First-principles data

r²SCAN predicts that Al_Si at the coincidence interface of B20 CoSi(001) with O-terminated α-quartz SiO$_2$(0001) (most open Si site substituted (one solute per 1.54 nm²), 8:7 commensurate cells, misorientation 0°, SiO$_2$ strains 2.9% and 1.8%) (remark: not checked against measurements; an idealized interface, with no sites tried inside the SiO2; the partner has distorted; the host has moments that may be an artifact; the interface was relaxed in a higher electronic state) has a segregation energy relative to a substitutional site in bulk CoSi (negative = favorable segregation) of -0.16 eV.
r²SCAN gives As substituting for Si at the coincidence interface of B20 CoSi(001) with Ta-terminated WC-type TaN(0001) (substituting on the most compressed Si site, one solute atom per 1.54 nm², matched at 8:21 surface cells, rotated by 0°, TaN strained by -0.5% and -1.5%) (remark: not checked against measurements; an idealized interface, with no sites tried inside the TaN; the host has moments that may be an artifact; the interface was relaxed in a higher electronic state) a segregation energy relative to a substitutional site in bulk CoSi (negative = favorable segregation) of -0.10 eV.
r²SCAN gives Si substituting for Co at the coincidence interface of B20 CoSi(001) with bcc Ta(110) (substituting for Co 1.1 Å from the interface plane, one antisite atom per 1.15 nm², matched at 6:15 surface cells, rotated by 1°, Ta strained by 2.7% and -3.2%) (remark: not checked against measurements; an idealized interface, with no sites tried inside the Ta; the host has moments that may be an artifact; the interface was relaxed in a higher electronic state) a segregation energy relative to a substitutional site in bulk CoSi (negative = favorable segregation) of -2.32 eV.
RPBE gives Co substituting for Si at the coincidence interface of B20 CoSi(001) with Ti(0001) (a single antisite atom per 1.15 nm², 6:15 in-plane cell ratio, misoriented by 0°, Ti strained 3.4%/-0.5%) (remark: not checked against measurements; an idealized interface, with no sites tried inside the Ti; the partner has distorted; a lower structure may exist; the interface was relaxed in a higher electronic state) an impurity segregation energy at the most favourable site with respect to a substitutional lattice site in bulk CoSi (negative = exothermic) of -0.56 eV.
r²SCAN predicts that Si substituting for Co at the coincidence interface of B20 CoSi(001) with Ti-terminated TiN(111) (antisite in place of Co, 1.0 Å away from the interface plane, areal density one antisite per 1.15 nm², 6:15 cell matching, rotation angle 0°, TiN in-plane strains of 1.5% and -2.4%) (remark: not checked against measurements; an idealized interface, with no sites tried inside the TiN; the host has moments that may be an artifact; the interface was relaxed in a higher electronic state) has a segregation energy relative to a substitutional site in bulk CoSi (negative = favorable segregation) of -2.04 eV.
RPBE+D4 gives Si substituting for Co at the coincidence interface of B20 CoSi(001) with two sheets of graphene (0.77 nm² per antisite atom, surface-cell ratio 4:15, rotation angle 15°, 0.8% and -3% strain applied to graphene) (remark: not checked against measurements; an idealized interface, with no sites tried inside the graphene; the interface was relaxed in a higher electronic state) an impurity segregation energy at the most favourable site with respect to a substitutional lattice site in bulk CoSi (negative = exothermic) of -2.39 eV.
GGA-PBEsol gives S substituting for Si at the coincidence interface of B20 CoSi(001) with Ru(0001) (one solute atom per 0.96 nm², matched at 5:15 surface cells, rotated by 11.6°, Ru strained by 2.5% and -1.4%) (remark: not checked against measurements; an idealized interface, with no sites tried inside the Ru; the interface was relaxed in a higher electronic state) an impurity segregation energy at the most favourable site with respect to a substitutional lattice site in bulk CoSi (negative = exothermic) of -1.09 eV.